DFT results

With transition-state theory on rev-vdW-DF2//r2SCAN+rVV10, we obtain for the reaction [C4H9S]* + HfCp2Me2 → Me* + [C4H9S]Hf(C5H5)2Me (HfCp2Me2 = bis(cyclopentadienyl)dimethylhafnium) at a full inhibitor layer of butanethiol (bound by BuSH → C4H9S* + ½ H2; 6.1 per nm²), less one molecule per cell, on bare W(110) (1.48 nm² cell, gas at 10 Pa) (remark: not checked against measurements; from a constrained structure, not a true saddle; the reference layer relaxed to a lower form; with estimated vibrations) a decadic logarithm of the rate coefficient in s⁻¹ for reaction out of the adsorbed state at 250 °C of -36.5.
With transition-state theory on HSE06-D3(BJ)//r2SCAN+rVV10, we obtain for the reaction Ru(tmm)(CO)3 → RuC7H6O3* (in which its C bonds to the surface's O; Ru(tmm)(CO)3 = tricarbonyl(trimethylenemethane)ruthenium) on bare a-HfO2 (in-plane cell area 1.19 nm², pressure of the gas 10 Pa) (remark: r2SCAN+rVV10 missed its lab check on sticking probabilities; one patch of a glass that a learned potential made) a log10(k_−1/s⁻¹) for the reverse step at 250 °C of 6.7.
With r2SCAN+rVV10, we obtain for an inhibitor layer of (dimethylamino)dimethyl(octyl)silane (bound by SiMe2(nOct)(NMe2) → SiC12H28N* + ½ H2) on clean TiN (100) facet (1.78 nm² surface unit cell) (remark: this method missed its lab check on layers' densities and losses; this layer may not form) a saturation coverage θ_sat (filled until no sites remain or further molecules gain over 0.5 eV less than the first) of 1.1 molecules per nm².
Calculations on the reaction MoCl5 → MoCl4* + Cl* at a full inhibitor layer of aniline (bound by aniline → C6H6N* + ½ H2; 4.0 per nm²), less one molecule per cell, on (2×2)-O/Ru(0001) with 1/4 ML of O at hcp sites (1.76 nm² surface unit cell) with r2SCAN+rVV10 yield an atoms-in-molecules (AIM) charge of the reacting Ru atom at the transition state of 0.38 e, an atoms-in-molecules (AIM) charge of the reacting O atom at the transition state of -1.07 e, an atoms-in-molecules (AIM) charge of the reacting Mo atom at the transition state of 1.90 e and an atoms-in-molecules (AIM) charge of the reacting Cl atom at the transition state of -0.44 e.
Calculations on the reaction C10H23OSi* + H2 → C10H24OSi + H* at a full inhibitor layer of (dimethylamino)dimethyl(octyl)silane (bound by SiMe2(nOct)(NMe2) + H* → SiC10H23* + C2H7N; 2.7 per nm²) on a-Al2O3 (7.2 OH/nm²) (in-plane cell area 1.11 nm², pressure of the gas 10 Pa) with transition-state theory on optB88-vdW//r2SCAN+rVV10 (remark: r2SCAN+rVV10 missed its lab check on layers' densities and losses; crowded by its periodic images; one patch of a glass that a learned potential made; the slab has a lower form) yield a log10(k_−1/s⁻¹) for the reverse step at 250 °C of 12.2 and a log10 of the reaction probability at 250 °C of -23.9.
Calculations on the reaction O-H* + Ru(EtCp)2 → O-Ru(EtCp)* + EtCpH (Ru(EtCp)2 = bis(ethylcyclopentadienyl)ruthenium) at a full inhibitor layer of benzotriazole (bound by benzotriazole + OH* → C6H4N3* + H2O; 2.1 per nm²) on a-SiO2 (4.1 OH/nm²) (in-plane cell area 1.45 nm², pressure of the gas 10 Pa) with transition-state theory on ωB97M-V//r2SCAN+rVV10 (remark: not checked against measurements; one patch of a glass that a learned potential made; the separated products may be too high; the slab has a lower form; with estimated vibrations) yield a log10(k_des/s⁻¹) of the gaseous product at 250 °C of 10.2.
With optB88-vdW//r2SCAN+rVV10, we obtain for the reaction C3H7O* + H2 → iPrOH + H* at a full inhibitor layer of isopropanol (bound by iPrOH → C3H7O* + ½ H2; 3.4 per nm²) on clean copper (111) surface (1.48 nm² surface unit cell) (remark: r2SCAN+rVV10 missed its lab check on layers' densities and losses) an activation barrier from the adsorbed state of 0.63 eV, an ETS relative to the separated reactants of 0.54 eV, a final-state energy with products adsorbed, relative to reactants at infinite separation of -0.23 eV, a reaction energy including product desorption, relative to the separated reactants of 0.39 eV and a product desorption energy of 0.62 eV.
With transition-state theory on r2SCAN+rVV10, we obtain for the reaction Ru(tmm)(CO)3 → Ru(tmm)(CO)2* + CO* (Ru(tmm)(CO)3 = tricarbonyl(trimethylenemethane)ruthenium) on Mo(110) with a (2×1) overlayer of 0.5 ML O in threefold hollow sites (in-plane cell area 1.12 nm², pressure of the gas 10 Pa) (remark: this method missed its lab check on sticking probabilities; a lower, reacted state exists; the product can fall back, so it assumes a further step that takes 1 s) a log₁₀ of the net reaction rate per surface site (s⁻¹) at 150 °C, side reactions ignored of -1.1, a log₁₀ of the net reaction rate per surface site (s⁻¹) at 250 °C, side reactions ignored of -3.9, a log₁₀ of the net reaction rate per surface site (s⁻¹) at 350 °C, side reactions ignored of -5.7 and a log₁₀ of the net reaction rate per surface site (s⁻¹) at 450 °C, side reactions ignored of -7.0.
With HSE06-D3(BJ)//r2SCAN+rVV10, we obtain for the reaction [C8H17O3P]H* + Hf(NMe2)4 → [C8H17O3P]Hf(NMe2)3* + HNMe2 (Hf(NMe2)4 = tetrakis(dimethylamido)hafnium) at a full inhibitor layer of octylphosphonic acid (bound by OctPO3H2 + NH2* → PC8H18O3* + NH3; 4.3 per nm²), less one molecule per cell, on amorphous Si3N4 with 4.3 NH2 and 4.3 NH per nm² (1.16 nm² cell) (remark: not checked against measurements; its edge-sharing tetrahedra may be unusually reactive; one patch of a glass that a learned potential made; the reference layer relaxed to a lower form; the slab has a lower form) a final-state energy with products adsorbed, relative to reactants at infinite separation of -0.15 eV and a reaction energy including product desorption, relative to the separated reactants of 0.39 eV.
With transition-state theory on rev-vdW-DF2//r2SCAN+rVV10, we obtain for bis(ethylcyclopentadienyl)ruthenium adsorbed on a full inhibitor layer of (dimethylamino)trimethylsilane (bound by SiMe3(NMe2) + H* → SiC3H9* + C2H7N; 2.8 per nm²), less one molecule per cell, on hydroxylated wurtzite ZnO(0001) (5.6 bridging OH/nm²) (in-plane cell area 1.44 nm², pressure of the gas 10 Pa) (remark: not checked against measurements; the polar slab has an unscreened field; with estimated vibrations) a log10 of the equilibrium fractional coverage by the intact molecule at 250 °C, ignoring reactions of -7.1.